First-principles data

[r2SCAN+U] MnAlO(PO4) in P21/c: minimum phosphorus–oxygen bond distance d_min = 1.53 angstrom, minimum aluminum–oxygen bond distance d_min = 1.74 angstrom, minimum manganese–oxygen bond distance d_min = 2.13 angstrom
[r2SCAN+rVV10] SrYAgTeSe2 in Cmcm: minimum silver–selenium bond distance d_min = 2.62 angstrom, minimum silver–tellurium bond distance d_min = 2.75 angstrom, minimum yttrium–selenium bond distance d_min = 2.91 angstrom, minimum strontium–selenium bond distance d_min = 3.22 angstrom
[r2SCAN] strontium bismuth titanium oxide (Sr2BiTiO6) in R-3: minimum titanium–oxygen bond distance d_min = 1.97 angstrom, minimum bismuth–oxygen bond distance d_min = 2.21 angstrom, minimum strontium–oxygen bond distance d_min = 2.51 angstrom
[r2SCAN] yttrium nickel gallium boride (YNi2Ga2B) in P4/mmm: minimum nickel–boron bond distance d_min = 1.99 angstrom, minimum nickel–gallium bond distance d_min = 2.44 angstrom, minimum yttrium–boron bond distance d_min = 2.68 angstrom